LAK ΔSCF on r²SCAN geometries run on non-crystalline In–Ga–Zn oxide with [In]:[Ga]:[Zn] = 1:3:2, metal atom (of those within 4 Å) whose 1s level changes most at interstitial H (charge +1) (remark: not checked against measurements; a learned potential made the glass; some sites include a lasting rearrangement of the glass) finished: Ga 2p ΔBE spread (1σ over the 15 selected sites that are Ga) = 0.24 eV, In 3d ΔBE spread (1σ over the 5 selected sites that are In) = 0.21 eV, Zn 2p ΔBE spread (1σ over the 15 selected sites that are Zn) = 0.30 eV
r²SCAN ΔSCF run on amorphous Ga-Zn-O with Ga:Zn = 5:1, nearest metal to an H on metal at interstitial H (charge -1) (remark: not checked against measurements; a learned potential made the glass; some sites include a lasting rearrangement of the glass; most sites probably have a lower form) finished: Ga 2p ΔBE spread (1σ over the 26 selected sites that are Ga) = 0.28 eV, Zn 2p ΔBE spread (1σ over the 6 selected sites that are Zn) = 0.31 eV